Formula	System	Functional	Remark	Harmonic vibrational frequency [cm-1]
A-type La2O3	Al substituting for La, charge -1, Cs but nearly C3v symmetry, local vibrational mode: the highest of 4	HSE06 at r²SCAN's lattice	its lab check passed, but had no case like this	686